Computed values

Q: What does r²SCAN give for Ge3Si3N8 (Cc) (at 5 GPa)?
A: The electron effective mass m* is 0.40 m₀.

Task: estimate the GGA-PBE result for ordered Ba0.5Sr0.5HfO3 (P4/mmm) (+4.5% shear strain between [001] and [110]) (remark: doubtful: the result may have an error that comes from the set-up or the analysis).
Answer: electron effective mass m* 0.48 m₀

Q: What does MS2 give for an atomically thin sheet of Bi5SbSeTe8 (-1% biaxial strain in its plane)?
A: The electron effective mass m* is 0.11 m₀.

Task: estimate the LDA result for ordered ZnS0.6Se0.4 (R3m).
Answer: electron effective mass m* 0.14 m₀